Calculated properties

RPBE on r2SCAN geometries predicts that one impact of a neutral 25 eV Ar atom on unhydroxylated α-quartz SiO₂(0001) terminated by siloxane bridges (0 K slab, normal-incidence trajectory whose line lies 1.66 Å from one O at the top and 1.59 Å from another O 0.2 Å under the top) (remark: not checked against measurements; a longer run might end differently; one trajectory, not a mean) has a lasting energy change (of the relaxed slab holding the Ar and whatever left it, at rest, over the untouched slab and the free projectile) of 3.01 eV.